DFT results

formula & case & method & remark & classical electron trapping barrier from configuration-coordinate potential energy curves, defect charge +1 before capture [eV] & classical barrier for hole capture at charge state 0 (configuration-coordinate diagram) [eV] \\
\hline
c-silicon & O in an interstitial position neighboring substitutional Au, net spin 0 μB at charge +1 and 1 μB at charge 0 & HISS & from an extrapolated curve; such barriers missed their lab check, and real ones can be far lower & 1.87 & 0.16 \\